formula  symmetry  system  theory  lowest optical phonon at the zone centre (negative if imaginary) [cm⁻¹]
Al2GaPAs2  I-4m2  ε_biax = +1% in the (001) plane  PET-OMAD-S (machine-learned potential)  77.64